Formula & Space group & Functional & Mean distance from Y to its 17 nearest neighbours [Å] \\
\hline
Ge$_{2}$LaRu$_{2}$Si$_{4}$Y & Amm2 & r2SCAN meta-GGA & 3.279 \\